DFT results

| Formula | Case | Functional | Remark | Segregation energy ΔE_seg from a bulk Mo substitutional site (negative if bound) [eV] |
|---|---|---|---|---|
| Re-doped Σ13 (431)[-111] symmetric tilt grain boundary in bcc Mo | substituting on the most open Mo site, one solute atom per 1.01 nm² | r2SCAN | this method missed its lab check | 0.11 |